Simulation summary

formula	system	theory	remark	result
a-InGaO (In:Ga = 1:1)	Ga atom (bonded to 5 O; 3.69 Å from the defect) at an O vacancy holding one H (charge +1; as H on metal; the missing O was bonded to 3 Ga; nearest metals Ga at 1.7 Å, Ga at 2.0 Å, Ga at 2.3 Å, Ga at 3.3 Å and In at 3.5 Å)	HSE06 on r2SCAN geometries	such values missed their lab check; a learned potential made the glass	⁷¹Ga quadrupole coupling constant (C_Q) -25.2 MHz
amorphous In-Ga-Zn oxide (In:Ga:Zn = 2:3:1)	Ga atom (bonded to 4 O; 3.61 Å from the defect) at an O vacancy holding two H (charge 0; as two H on metals; the missing O was bonded to 1 In and 2 Ga; nearest metals In at 1.9 Å, Ga at 2.0 Å, Ga at 2.5 Å, Ga at 3.2 Å and Ga at 3.6 Å)	HSE06 on r2SCAN geometries	such values missed their lab check; a learned potential made the glass; includes a lasting rearrangement of the glass	⁷¹Ga quadrupole coupling constant (C_Q) -15.7 MHz
a-InGaO (In:Ga = 1:2)	Ga atom (bonded to 4 O; 3.38 Å from the defect) at interstitial H (charge +1; as a hydroxyl; nearest metals Ga at 2.2 Å, Ga at 2.4 Å, Ga at 2.5 Å, In at 2.9 Å and Ga at 3.3 Å)	LAK on r2SCAN geometries	such values missed their lab check; a learned potential made the glass	⁷¹Ga quadrupole coupling constant (C_Q) 8.5 MHz
amorphous form of Ga₂O₃	Ga atom (with a share of the trapped electrons; neighbours O at 1.84, 1.88 and 1.95 Å; nearest metal Ga at 2.42 Å; 2.97 Å from the defect) at interstitial H (charge -1; as a hydroxyl; nearest metals Ga at 2.4 Å, Ga at 2.5 Å, Ga at 2.8 Å, Ga at 3.0 Å and Ga at 3.0 Å)	r²SCAN	such values missed their lab check; a learned potential made the glass; metals trap two of the electrons; includes a lasting rearrangement of the glass	⁷¹Ga quadrupole coupling constant (C_Q) -24.4 MHz; quadrupole asymmetry parameter η 0.66
amorphous Ga-Zn oxide (Ga:Zn = 2:1)	Ga atom (bonded to 4 O and 1 H; to 4 O without the defect; 1.75 Å from the defect) at an O vacancy holding one H (charge -1; as H on metal; the missing O was bonded to 2 Ga and 2 Zn; nearest metals Ga at 1.8 Å, Zn at 2.1 Å, Zn at 2.1 Å, Ga at 2.4 Å and Ga at 3.3 Å)	r²SCAN	such values missed their lab check; a learned potential made the glass; metals trap two of the electrons; includes a lasting rearrangement of the glass	⁷¹Ga quadrupole coupling constant (C_Q) 6.6 MHz; quadrupole asymmetry parameter η 0.77
a-GaZnO (Ga:Zn = 5:1)	Ga atom (bonded to 5 O; 3.83 Å from the defect) at interstitial H (charge -1; as a hydroxyl; nearest metals Zn at 2.5 Å, Ga at 2.5 Å, Zn at 2.6 Å, Ga at 2.8 Å and Ga at 3.0 Å)	LAK on r2SCAN geometries	such values missed their lab check; a learned potential made the glass; metals trap two of the electrons	⁷¹Ga quadrupole coupling constant (C_Q) 27.1 MHz
a-In–Ga–Zn–O with cation ratio In:Ga:Zn = 1:3:6	Ga atom (bonded to 5 O; 3.46 Å from the defect) at an O vacancy holding one H (charge +1; as H on metal; the missing O was bonded to 4 Zn; nearest metals Zn at 1.8 Å, Zn at 2.1 Å, Zn at 2.7 Å, Zn at 2.8 Å and Ga at 3.5 Å)	HSE06 on r2SCAN geometries	such values missed their lab check; a learned potential made the glass	⁷¹Ga quadrupole coupling constant (C_Q) 8.7 MHz
a-GaZnO (Ga:Zn = 1:1)	Ga atom (bonded to 4 O; 3.18 Å from the defect) at an O vacancy holding one H (charge +1; as H on metal; the missing O was bonded to 1 Ga and 2 Zn; nearest metals Zn at 1.6 Å, Zn at 1.9 Å, Ga at 2.8 Å, Ga at 3.2 Å and Ga at 3.4 Å)	HSE06 on r2SCAN geometries	such values missed their lab check; a learned potential made the glass; includes a lasting rearrangement of the glass	⁷¹Ga quadrupole coupling constant (C_Q) 22.2 MHz
amorphous In-Ga oxide (In:Ga = 1:5)	Ga atom (bonded to 5 O at 1.85 to 2.04 Å), defect-free, quenched sample 3	r2SCAN with semicore states	such values missed their lab check; a learned potential made the glass	⁷¹Ga quadrupole coupling constant (C_Q) 12.4 MHz
a-In–Ga–Zn–O with cation ratio In:Ga:Zn = 3:2:1	Ga atom (bonded to 4 O; to 5 O without the defect; 2.06 Å from the defect) at an O vacancy (charge +2; the missing O was bonded to 2 In and 1 Ga; nearest metals Ga at 2.1 Å, In at 2.4 Å, In at 2.4 Å, In at 3.5 Å and Ga at 3.7 Å)	LAK on r2SCAN geometries	such values missed their lab check; a learned potential made the glass	⁷¹Ga quadrupole coupling constant (C_Q) 18.2 MHz
a-In–Ga–Zn–O with cation ratio In:Ga:Zn = 1:4:1	Ga atom (bonded to 5 O; 2.42 Å from the defect) at interstitial H (charge +1; as a hydroxyl; nearest metals Ga at 2.4 Å, Ga at 2.4 Å, Ga at 2.8 Å, Zn at 2.9 Å and Ga at 3.0 Å)	LAK on r2SCAN geometries	such values missed their lab check; a learned potential made the glass	⁷¹Ga quadrupole coupling constant (C_Q) -17.6 MHz
a-InGaO (In:Ga = 2:1)	Ga atom (bonded to 5 O; 3.47 Å from the defect) at an O vacancy (charge +2; the missing O was bonded to 2 In and 1 Ga; nearest metals Ga at 2.6 Å, In at 2.6 Å, In at 2.8 Å, In at 3.2 Å and In at 3.4 Å)	r²SCAN	such values missed their lab check; a learned potential made the glass; includes a lasting rearrangement of the glass	⁷¹Ga quadrupole coupling constant (C_Q) -13.5 MHz; quadrupole asymmetry parameter η 0.23